Formula, System, Method, Remark, Transition-state energy relative to the separated reactants [eV], Activation barrier from the adsorbed state [eV]
clean (0001) surface of ruthenium, "reaction [C2H3O2]* + Ru(dmpd)2 → dmpd* + [C2H3O2]Ru(dmpd)* (Ru(dmpd)2 = bis(2,4-dimethylpentadienyl)ruthenium) at a full inhibitor layer of acetic acid (bound by AcOH → C2H3O2* + ½ H2; 7.6 per nm²), supercell area of 1.57 nm²", optB88-vdW//r2SCAN+rVV10, "not checked against measurements; a surface atom is drawn up, over an unknown barrier; from a constrained structure, not a true saddle; its electronic state is in doubt", 7.48, 8.14